Simulation summary

the reaction CoCp(CO)2* → Co(CO)2* + (Cp)* on Si-terminated CoSi2(111) precovered with 3.4 (Cp) per nm², 1.49 nm² cell / harmonic transition-state theory on rev-vdW-DF2 (remark: this method missed its lab check on clean surfaces' barriers; the barrier may be far too high, as the path may not begin at the reactant's lowest pose; the layer rearranges into a higher form than its reference, and a lower one may exist; the search may have missed a lower arrangement of the layer; DFT didn't follow the whole path; may be too fast, as any rise to the separated fragments isn't counted) / log10 of the forward rate constant in s⁻¹ (200 °C) -8.2 / log10 of the forward rate constant in s⁻¹ (300 °C) -4.7 / log10 of the forward rate constant in s⁻¹ (400 °C) -2.2 / log10 of the reaction probability per collision from the gas (300 °C, if the layer doesn't block it) -16.7
short-circuited Ir/o-Hf0.5Zr0.5O2/Ir heterostructure (polar Pca2_1 phase, all layers (111)-oriented), 6 cation planes thick, ordered alloy, fcc Ir strained to fit the film, abrupt single-domain model, polarization counted from cubic fluorite, with 1/2 H added for each outermost cation at its top interface, polarized away from the top interface / r2SCAN+rVV10 (remark: not checked against measurements) / shift of the top interface's electron barrier from the stoichiometric interface's 0.07 eV
hydroxylated wurtzite ZnO(0001) surface with 5.6 OH per nm² in bridge sites, S atom (in SH; bonded to H, and to Zn of the surface) of the adsorbed product of the step OH* + H2S → SH* + H2O, at a coverage of 0.92/nm² / PBEsol ΔSCF on r2SCAN+rVV10 geometries (remark: not checked against measurements; the slab has an unscreened polarization field; the product may have lower forms) / core-level S 2p3/2 binding-energy shift (relative to S bonded to 2 H in gaseous H2S) -5.25 eV
La-substituted Pbca HfO2 (antipolar orthorhombic), La/(all cations) = 6.25%, compensating O vacancy site fraction = 1.56%, in-plane lattice fixed to the polar phase's (111) plane at +3% biaxial strain, most stable orientation of this phase, one Hf30La2O63 special quasirandom structure / r2SCAN meta-GGA (remark: not checked against measurements) / shortest edge of the pseudocubic cell 5.131 Å / middle edge of the pseudocubic cell 5.146 Å / longest edge of the pseudocubic cell 5.318 Å